First-principles data

Within r2SCAN+rVV10, CF2 adsorbed on the fluorinated m-ZrO2(-111) surface with a surface F density of 18.0 nm⁻² (molecular adsorbate, areal density 0.75 nm⁻²) (remark: the surface is metastable, as it has a lower form) is found to have a shortest bond from adsorbate C to surface Zr of 2.52 Å and a largest change in C-F bond length on adsorption of -0.028 Å.